- OH-terminated α-cristobalite SiO2(101) with 4.9 single Si-OH groups per nm², band of the O-H stretch of weakly hydrogen-bonded OH bonded to Hf and Si (one mode per cell) at the reacting site after the step O-HfCl3* + H2S → O-HfCl2(SH)* + HCl (earlier: HfCl4 binds at O-H and loses Cl as HCl), A_cell = 1.6 nm²: DFT (PBEsol) (remark: not checked against measurements; the product may have lower forms) infrared intensity per cell for polarization perpendicular to the surface 1.6 km/mol
- clean Si(001)-2×1, band of the bend of SiH bonded to C and two Si (mixed with the skeletal bend at C bonded to four Si; antisymmetric Si-C stretch of C bonded to four Si; the lower in wavenumber of 2 such; 2 modes per cell) at the reacting site after the step SiH2Cl2(g) → SiHCl2* + H* (at the two atoms of one dimer (bare Si and bare C)), 2.4 nm² cell: r²SCAN+rVV10 (remark: not checked against measurements; this method's intensities are noisy on Si and Ge, and weak ones by twofold or more; the product may have lower forms; less sure, as it couples to atoms that were held) infrared intensity per cell for polarization perpendicular to the surface 0.0 km/mol
- β-Si3N4(0001) surface terminated with 6.0 NH2 and 6.0 NH per nm², band of the symmetric N-H stretch of NH2 bonded to Mo (one mode per cell) at the reacting site after the step N-MoF5* + NH3 → N-MoF4(NH2)* + HF (earlier: MoF6 binds at N-H and loses F as HF; one surface proton had also moved), A_cell = 1.5 nm²: rev-vdW-DF2 (remark: not checked against measurements; the product may have lower forms) infrared intensity per cell for polarization perpendicular to the surface 13 km/mol